First-principles data

Within r²SCAN ΔSCF on HSE06 geometries, an O atom (bonded to 3 Al at 1.77 to 1.86 Å; 3.3 Å from the defect's centre; 2.4 Å into the amorphous Al2O3 from the interface) at an O vacancy with added 2 H (charge +2; 0.9 Å into the amorphous InGa3Zn2O8 from the interface) in a stack of bilayer of a-Al2O3 on top of a-InGa3Zn2O8 (remark: atoms' shifts narrowly missed their lab check; one small model of the interface; includes a wider rearrangement of the stack; includes this model's interface dipole) is found to have a ΔBE(O 1s) vs. the interior mean of defect-free amorphous InGa3Zn2O8 of 1.54 eV. The reaction Cl* + H* → HCl(g) (recombinative desorption) at neighbouring atoms of two dimers in one row (Ge-Cl and Ge-H) on Ge(001)-(2×1), bare except at the reaction site (2.56 nm² slab cell) was studied in transition-state theory on rev-vdW-DF2//r²SCAN+rVV10 (remark: r2SCAN+rVV10 missed its lab check on barriers; the products lie above the transition state), where its log10[k(300 °C)/s⁻¹] equals 3.1, its log10[k(400 °C)/s⁻¹] equals 4.6 and its log10[k(500 °C)/s⁻¹] equals 5.6.